Compound	System	Method	Remark	Dissociation constant (pKa, 25 °C)
the aqueous equilibrium [Ga(C2H4NO2)(H2O)4]²⁺ ⇌ [Ga(C2H4NO2)(OH)(H2O)3]⁺ + H⁺	ligand, in any protonation state: glycinate	ωB97M-V/C-PCM//B3LYP-D4 with no outer waters and a literature proton hydration energy	the same calculation in ωB97M-V/SMD missed its lab check	-8.7